With DD-r²SCAN, we obtain for the Mg_Al-Mg_Al complex in θ-Al₂O₃ [No. 12] (most stable geometry for each charge state) (remark: the supercell may bias an open shell's anisotropy; not checked against measurements) a dE_f/dε_∥ ((001) biaxial strain, tension positive, charge state +1, EF = E_VBM) of -355 meV/% and a dE^f/dε under [100] uniaxial tension, charge state +1, EF = EV of -135 meV/%.